* amorphous HfO₂ with 6.7 OH per 100 Å² of surface, reaction O-H* + Ru(PhEt)(Et-chd) → O-Ru(Et-chd)(PhEt·H)* (Ru(PhEt)(Et-chd) = (1-ethyl-1,4-cyclohexadiene)(ethylbenzene)ruthenium), 1.19 nm² cell: rev-vdW-DF2//r2SCAN+rVV10 (remark: not checked against measurements; one patch of a glass that a learned potential made) energy change from isolated reactants to adsorbed products, surface annealed -0.08 eV
* Ru (0001), bare, reaction Hf(NMe2)4 → Hf(NMe2)3* + NMe2* (Hf(NMe2)4 = tetrakis(dimethylamido)hafnium) at a full inhibitor layer of iodoethane (bound by EtI → C2H4* + I* + ½ H2; 2.5 per nm²), 1.57 nm² cell: optB88-vdW//r2SCAN+rVV10 (remark: not checked against measurements; the inhibitors move aside, over an unknown barrier) ΔE, separated reactants → adsorbed products 0.03 eV
* CH₃NH* dissociation to CH₃N* + H* over Si-terminated TiSi(210) (lattice constants b < c < a): RPBE//rev-vdW-DF2 (remark: not checked against measurements) energy of reaction with all species adsorbed separately -0.27 eV
* OH-covered Cu₂O(100) (5.6 bridging OH per nm²), a model for native Cu oxide, reaction [C2H5O]* + Ru(tmm)(CO)3 → [C2H5O]Ru(tmm)(CO)2* + CO (Ru(tmm)(CO)3 = tricarbonyl(trimethylenemethane)ruthenium) at a full inhibitor layer of ethanol (bound by EtOH + OH* → C2H5O* + H2O; 5.6 per nm²), less one molecule per cell,, 1.43 nm² cell: rev-vdW-DF2//r2SCAN+rVV10 (remark: not checked against measurements; a surface atom is drawn up, over an unknown barrier) ΔE, separated reactants → adsorbed products 1.92 eV, ΔE_rxn (separated reactants → separated products) 3.04 eV
* Pt (111), bare, reaction aniline → C6H6N* + H* (by C-H scission), 1.07 nm² cell: r2SCAN+rVV10 (remark: not checked against measurements; its electronic state is in doubt) energy change from isolated reactants to adsorbed products, surface annealed -1.84 eV
* SiCl₃N(CH₃)₂* -> SiCl₂N(CH₃)₂* + Cl* on PtSi(011) with Si termination, in the b < a < c setting: rev-vdW-DF2 (remark: not checked against measurements) energy of reaction with all species adsorbed separately -1.48 eV
* the reaction MoOF4* + Si(CH3)3* → MoOF3* + SiF(CH3)3* on Mo(110): r2SCAN+rVV10//rev-vdW-DF2 (remark: this method puts whole depositions too far uphill) energy of reaction with all species adsorbed separately 0.12 eV
* the reaction SiH2I2* → SiHI2* + H* on Si-terminated tetragonal MoSi2(112) precovered with 12.1 O per nm², 1.24 nm² cell: r2SCAN+rVV10//rev-vdW-DF2 (remark: not checked against measurements; the surface itself rearranges; the layer has a lower arrangement that the search missed; may include a further rebuilding of the surface) energy of reaction with all species adsorbed separately -0.61 eV
* hydroxylated monoclinic ZrO2(-111), with 4.5 bridging OH per nm², reaction O-H* + MoO2Cl2 → O-MoO2Cl* + HCl at a full inhibitor layer of (dimethylamino)trimethylsilane (bound by SiMe3(NMe2) + H* → SiC3H9* + C2H7N; 3.0 per nm²), less one molecule per cell,, 1.33 nm² cell: rev-vdW-DF2//r2SCAN+rVV10 (remark: not checked against measurements) ΔE_rxn (separated reactants → separated products) -1.13 eV
* reaction Al(C₂H₅)₃Cl* + Rh(PF₃)₂* → Al(C₂H₅)₂Cl* + Rh(C₂H₅)(PF₃)₂* on the Al/Rh-terminated RhAl(110) surface: optB88-vdW//rev-vdW-DF2 (remark: this method puts whole depositions too far uphill) energy of reaction with all species adsorbed separately -0.27 eV
* amorphous SiO₂ with 4.1×10¹⁴ OH/cm², reaction O-H* + O-Zr(NMe2)3* → (O)2Zr(NMe2)2* + HNMe2 (later ligand exchange; following O-H* + Zr(NMe2)4 → O-Zr(NMe2)3* + HNMe2; the grafted Zr is bonded to one O of the surface), 1.45 nm² cell: ωB97M-V//r2SCAN+rVV10 (remark: not checked against measurements; may be largely strain; one patch of a glass that a learned potential made; other bonds change too) reaction energy including product desorption -1.20 eV, reaction energy to the adsorbed products, before desorption -1.86 eV, E_des of the gaseous product 0.66 eV
* reaction Al(EtCp)Cl* → AlCl* + (EtCp)* on Al/Co-terminated CoAl(110): RPBE//rev-vdW-DF2 (remark: this method puts whole depositions too far uphill) energy of reaction with all species adsorbed separately -0.10 eV
* SrTiO₃(001) (tetragonal phase, SrO termination, no adsorbates), etch step CHF3(g) → CHF2 (on 1 O and 2 Sr) + F (on 4 Sr and 1 Ti) (CHF3 breaking its C-F bond), 1.21 nm² cell: ωB97M-V//r2SCAN+rVV10 (remark: not checked against measurements) E(product) − E(separated reactants) -3.13 eV
* reaction O2* → 2 O* on Ni/Si-terminated NiSi(010) (axes b < a < c): optB88-vdW//rev-vdW-DF2 (remark: not checked against measurements) energy of reaction with all species adsorbed separately -4.12 eV
* hydrogen-terminated Si(001)-2×1 surface, in-plane strain +1.5% (positive = tensile), reaction H* + H* → H2(g) (recombinative desorption) with one atom from each of two neighbouring top atoms that aren't dimerised (SiH-H and SiH-H), 2.44 nm² cell: rev-vdW-DF2//r2SCAN+rVV10 (remark: not checked against measurements) reaction energy including product desorption 0.19 eV, reaction energy to the adsorbed products, before desorption 0.17 eV, E_des of the gaseous product 0.03 eV
* amorphous Si₃N₄ with 4.3×10¹⁴ cm⁻² NH₂ and 4.3×10¹⁴ cm⁻² NH, reaction Ru(chd)(CO)3 → RuC9H8O3(NH2)* (in which the surface's Si-N bond parts, with what it took from the surface in brackets; Ru(chd)(CO)3 = tricarbonyl(1,3-cyclohexadiene)ruthenium) at a full inhibitor layer of acetylacetone (enol) (bound by Hacac + NH2* → C5H7O2* + NH3; 3.4 per nm²), less one molecule per cell,, 1.16 nm² cell: ωB97M-V//r2SCAN+rVV10 (remark: not checked against measurements; its edge-sharing tetrahedra may be unusually reactive; one patch of a glass that a learned potential made; the slab has a lower form) ΔE, separated reactants → adsorbed products 0.32 eV
* H-covered Si0.75Ge0.25(001)-2×1, strained to the lattice of Si (−1.0%), reaction H(g) + H* → H2(g) (abstraction by a radical) at a surface Si atom, 2.36 nm² cell: HSE06-D3(BJ)//r2SCAN+rVV10 (remark: not checked against measurements; one random arrangement of the alloy) ΔE_rxn from the separated reactants to the separated products -1.08 eV, ΔE_rxn from the separated reactants to the adsorbed products, prior to desorption -1.13 eV, E_des of the gaseous product 0.05 eV
* amorphous TiO2 with 4.1 OH per nm², reaction O-H* + TiCl4 → O-TiCl3* + HCl at a full inhibitor layer of butanethiol (bound by BuSH + OH* → C4H9S* + H2O; 2.7 per nm²), 1.46 nm² cell: ωB97M-V//r2SCAN+rVV10 (remark: not checked against measurements; one patch of a glass that a learned potential made; the separated products may be too high) ΔE_rxn (separated reactants → separated products) -0.65 eV
* W (110), bare, reaction Ru(tmm)(CO)3 → C7H5O3Ru* + H* (by C-H scission; Ru(tmm)(CO)3 = tricarbonyl(trimethylenemethane)ruthenium) at a full inhibitor layer of pyridine (bound by pyridine → C5H4N* + ½ H2; 4.7 per nm²), 1.48 nm² cell: r2SCAN+rVV10 (remark: not checked against measurements; the inhibitors move aside, over an unknown barrier) ΔE, separated reactants → adsorbed products 1.12 eV
* AlH(CH₃)Cl(a) → AlH(CH₃)(a) + Cl(a) on the Al-terminated (100) face of RuAl: optB88-vdW//rev-vdW-DF2 (remark: this method puts whole depositions too far uphill) energy of reaction with all species adsorbed separately 0.55 eV
* loss of one O atom from adsorbed CF₃C(O)₂CHC(O)CF₂O to the Cu(111) surface, leaving CF₂C(O)CHC(CF₃)(O)O* and O*: optB88-vdW//rev-vdW-DF2 (remark: not checked against measurements) energy of reaction with all species adsorbed separately 1.17 eV
* reaction IrCp(CO)2* → Ir(cyclo[CCHCHCHCH])(CO)2* + H* on Ir(211): RPBE//rev-vdW-DF2 (remark: this method puts whole depositions too far uphill; a pose with a barely broken bond is lower) energy of reaction with all species adsorbed separately -0.81 eV
* NbCl* + * → Nb* + Cl* on Si-terminated NbSi₂(101̄2), with * a surface site: rev-vdW-DF2 (remark: this method puts whole depositions too far uphill; the surface itself rearranges) energy of reaction with all species adsorbed separately 0.78 eV
* loss of one H atom from adsorbed CH₃OH to the Rh(111) surface, leaving CH₂OH* and H*: RPBE//rev-vdW-DF2 (remark: not checked against measurements) energy of reaction with all species adsorbed separately 0.12 eV